CrB-type ZrSi | r2SCAN+SOC | electronic density of states near the Fermi level (within about 0.4 eV) 0.318 states/eV per atom
LaPdAuGe2 in P4/nmm, no. 129 | HSE12 | electronic density of states near the Fermi level (within about 0.2 eV) 0.300 states/eV per atom